Within HSE06, AgScP₂S₆ (P3̄1c) is found to have a theoretical Eg of 3.0 eV.
La₄Cr₃O₆I₆ (Pm) was studied in r2SCAN+U, where its theoretical density equals 5.45 g/cm^3.
Within r2SCAN, Mn₂IrGe (P4/mmm) is found to have a theoretical density of 11.06 g/cm^3, a cohesion energy of 4.71 eV per atom and a DOS at the Fermi level of 0.357 per eV per atom.
Within r2SCANh, Pb₂YF₇ (I4) is found to have an atomic volume of 14 Å³/atom.
Within r2SCAN, Y₂Co₉Ni₆Cu₂ (C2/m) is found to have a maximum local moment m_max of 1.92 μ_B, a Js of 0.88 T, an absolute spin polarisation at the Fermi level of 59 % and a lowest energy among non-FM spin configurations, referenced to FM of 344 meV per magnetic atom.
Th₂Pt₅In₄ (I4/mmm) was studied in r2SCAN, where its theoretical density equals 13.15 g/cm^3, its E_hull (compound itself excluded from the hull) equals 172 meV/atom, its cohesion energy equals 5.32 eV per atom and its DOS at the Fermi level equals 0.38 per eV per atom.
Within a test of r2SCAN+U's magnetic order (no splitting calculated), alpha-CrPO₄ is found to have a mean altermagnetic spin-splitting energy calculated with the HSE06 hybrid functional of 0.000 eV.
CuHgReO₄ (F4̄3m) was studied in r2SCAN, where its theoretical Eg equals 2.1 eV.
Within r2SCAN+rVV10, BaNi₂P₂ (I4/mmm) is found to have a formation enthalpy of -0.9 eV per atom.
Within r2SCAN+rVV10, Al₂HfS₄ (P3̄m1) is found to have a theoretical Eg of 0.9 eV.
Within r2SCAN, NiAs-type PdSb is found to have a formation enthalpy of -0.4 eV per atom.
Ni2PdCl6 (C2/m) was studied in r2SCAN+U, where its maximum local moment m_max equals 1.67 μ_B, its Js equals 0.00 T and its lowest energy among non-FM spin configurations, referenced to FM equals -2 meV per magnetic atom.